[DFT-PBEsol] Ti₂HgC₂ (P4mm), neutral C-on-Hg antisite defect (C_Hg), relative to the pure elements, supercell of 40 atoms (remark: doubtful: it includes the strain energy of another functional's geometry): E_form = 3.9 eV
[DFT (r2SCAN)] Zr₃AlN (Cmcm), neutral Zr vacancy (V_Zr) (15-fold site), relative to the pure elements, supercell of 30 atoms (remark: doubtful: it includes the strain energy of another functional's geometry): E_form = 3.7 eV